compound & space group & case & theory & remark & result \\
\hline
Cd$_{2}$Cs$_{2}$Cu$_{2}$SSe$_{3}$ & Cm & +2.25% strain applied along the [100] axis & r2SCAN & doubtful & hole effective mass m$_{h}$* harmonically averaged over directions 1.491 m0 \\
tetragonal S$_{2}$Si & I-42d & under 1.5 GPa & MS1 & - & hole effective mass m$_{h}$* harmonically averaged over directions 1.173 m0 \\
PbHgZn2Se4 & P3m1 & - & PBEsol & - & hole effective mass m$_{h}$* harmonically averaged over directions 0.632 m0 \\
AsCa$_{2}$I & P3m1 & - & PBEsol & doubtful & hole effective mass m$_{h}$* harmonically averaged over directions 0.999 m0 \\
C$_{4}$H$_{6}$O$_{2}$ & Fdd2 & - & HSE06+D3(BJ) & doubtful & hole effective mass m$_{h}$* harmonically averaged over directions 4.881 m0 \\
AlNbO$_{6}$Pb$_{2}$ & Fm-3m & +1.2% strain applied along the [110] axis & r2SCAN & - & hole effective mass m$_{h}$* harmonically averaged over directions 0.444 m0; total energy per atom referenced to zero strain 1.313 meV/atom; σ$_{uniaxial}$ (tensile > 0) 3.074 GPa \\
AuCs$_{2}$H$_{5}$ & I4mm & -1% biaxial strain parallel to (001) & TASK & - & hole effective mass m$_{h}$* harmonically averaged over directions 1.941 m0 \\
AlCuIn$_{4}$Te$_{8}$ & P-42m & - & PBEsol+D3 & - & hole effective mass m$_{h}$* harmonically averaged over directions 0.168 m0 \\
Cd$_{2}$MgTe$_{7}$Zn$_{4}$ & R3m & under 4 GPa & r2SCAN & - & hole effective mass m$_{h}$* harmonically averaged over directions 0.334 m0 \\
Al$_{7}$As$_{2}$N$_{3}$Sb$_{2}$ & P1 & - & PBEsol+D3 & - & hole effective mass m$_{h}$* harmonically averaged over directions 0.892 m0 \\
AlB$_{6}$Sb$_{7}$ & R3 & - & TASK & - & hole effective mass m$_{h}$* harmonically averaged over directions 0.167 m0 \\
Cd$_{2}$GeN$_{4}$Si & I-42m & (001) biaxial strain, ε$_{∥}$ = +3%, ε$_{⊥}$ = 0 & mBJ & - & hole effective mass m$_{h}$* harmonically averaged over directions 1.924 m0 \\
N & C2/m & - & PBEsol+D3(BJ) & doubtful & hole effective mass m$_{h}$* harmonically averaged over directions 4.832 m0 \\
N$_{2}$Pt & Pa-3 & - & TASK & - & hole effective mass m$_{h}$* harmonically averaged over directions 0.252 m0 \\
BaHISe & P6$_{3}$mc & with the lattice vectors of BaHSI & PBEsol+D3(BJ) & doubtful & hole effective mass m$_{h}$* harmonically averaged over directions 1.935 m0 \\
C$_{12}$H$_{12}$F$_{4}$CuN$_{2}$ & P-1 & - & r²SCAN+D3(BJ) & doubtful & hole effective mass m$_{h}$* harmonically averaged over directions 5.827 m0 \\
Hf2FePtSb2 & I-42d & - & PBEsol & - & hole effective mass m$_{h}$* harmonically averaged over directions 1.177 m0 \\
Ba$_{2}$Cl$_{6}$Sr & P-62m & - & PBEsol & - & hole effective mass m$_{h}$* harmonically averaged over directions 1.137 m0; VRH shear modulus G 17.83 GPa; VRH Young's modulus 46.63 GPa; second-order elastic constant C$_{11}$ 65.41 GPa; second-order elastic constant C$_{12}$ 33.46 GPa \\
C$_{18}$H$_{12}$N$_{4}$ & P-1 & - & r²SCAN+rVV10 & doubtful & hole effective mass m$_{h}$* harmonically averaged over directions 0.914 m0 \\
HfZrSnS6 & R-3 & - & r²SCAN+rVV10 & - & hole effective mass m$_{h}$* harmonically averaged over directions 0.852 m0 \\
Br$_{2}$S$_{2}$Zr & C2/m & - & r²SCAN+D3(BJ) & - & hole effective mass m$_{h}$* harmonically averaged over directions 2.485 m0 \\
SrScAlSe4 & P4/nbm & - & r2SCAN & doubtful & hole effective mass m$_{h}$* harmonically averaged over directions 1.428 m0 \\
Ba4Cu4TeSSe4 & P-1 & - & r2SCAN & doubtful & hole effective mass m$_{h}$* harmonically averaged over directions 0.767 m0 \\
Sr3PbS4 & P4/mmm & - & LDA & - & hole effective mass m$_{h}$* harmonically averaged over directions 0.199 m0 \\